DFT results

a test of r²SCAN's magnetic order (no splitting calculated) predicts that zinc-blende MnSe [F-43m] (remark: not an altermagnet) has an average altermagnetic spin splitting (HSE06) of 0.000 eV.

a study of an altermagnet's splitting in HSE06 (with r²SCAN's k-mesh correction) predicts that tetragonal Ba₂Sm₂ZnNiMnFeO₁₀ [P4̄m2, tetragonal] (remark: from a coarse k-mesh) has an average altermagnetic spin splitting (HSE06) of 0.030 eV.

DFT-HSE06 predicts that tetragonal GaV₂O₄ [I4₁md, tetragonal] has an average altermagnetic spin splitting (HSE06) of 0.081 eV.

a test of r²SCAN+U's magnetic order (no splitting calculated) predicts that monoclinic Fe₂O(AsO₄) [P2₁/c, monoclinic] has an average altermagnetic spin splitting (HSE06) of 0.000 eV.

a test of r²SCAN+U's magnetic order (no splitting calculated) gives Fe3Ti2SiO10 [P1] (remark: not an altermagnet) an average altermagnetic spin splitting (HSE06) of 0.000 eV.

a test of r²SCAN+U's magnetic order (no splitting calculated) predicts that tetragonal iron vanadate [P4̄2₁m, tetragonal] has an average altermagnetic spin splitting (HSE06) of 0.000 eV.

a test of r²SCAN+U's magnetic order (no splitting calculated) gives monoclinic La₂CoIrO₆ [P2₁/c, monoclinic] (remark: not an altermagnet) an average altermagnetic spin splitting (HSE06) of 0.000 eV.

DFT-HSE06 gives monoclinic Mn₂Fe₈O₅(PO₄)₅ [C2/c, monoclinic] an average altermagnetic spin splitting (HSE06) of 0.249 eV.